When InNaTe2 [#122] is calculated with r2SCAN+rVV10, the shear elastic modulus is 5.1 GPa and the Young's modulus (Y) is 14.2 GPa.
When cerium orthoniobate [#15] is calculated with r²SCAN, the shear elastic modulus is 47 GPa and the Young's modulus (Y) is 125 GPa.
We ran r²SCAN on B2HfO6Pb [#148] and found that its shear elastic modulus is 50 GPa and its Young's modulus (Y) is 130 GPa.
When MoO10P2Zr [#85] is calculated with r2SCAN+rVV10, the shear elastic modulus is 55.9 GPa and the Young's modulus (Y) is 130 GPa.
When RaSrMg2S4 [Cm] is calculated with r2SCAN+rVV10, the shear elastic modulus is 22.6 GPa and the Young's modulus (Y) is 59.1 GPa.
We ran r²SCAN on C2FeHf [#38] and found that its shear elastic modulus is 109.3 GPa and its Young's modulus (Y) is 284 GPa.
When CsUTaO6 [Pnma] is calculated with r²SCAN, the shear elastic modulus is 50 GPa and the Young's modulus (Y) is 121 GPa.
We ran r²SCAN on AgTaO3 [R-3c] and found that its shear elastic modulus is 81 GPa and its Young's modulus (Y) is 214 GPa.